Y2NbNi9 (P4/mmm) by r2SCAN meta-GGA -> volume 13.3 Å³/atom
TmNd2Na3Te6 (C2/m, no. 12) by r²SCAN+rVV10 shifted to the HSE06 gap (remark: 4f levels left out) -> calculated onset above band gap 0.99 eV, onset of direct absorption at 10 per μm 2.81 eV, direct absorption at 589 nm 0.00 per μm, efficiency of an ideal solar cell 0.5 μm thick by direct absorption 5.8 %